DFT results

Cs2Mn3Te4 (space group No. 72), As atom occupying a Te lattice site, 1 in every 16 substituted
functional: PBE0
remark: not the ground state; doubtful
theoretical widest DOS gap near the Fermi level EF: 1.350 eV
theoretical E_LUMO − E_HOMO: 1.350 eV